Simulation summary

* MgCd3In2Bi2 in Fmmm: optB88-vdW (remark: doubtful: it includes the strain energy of another functional's geometry) alloy formation enthalpy from the P4/mmm parent compounds Mg$_2$InBi and Cd$_2$InBi -12.23 meV atom⁻¹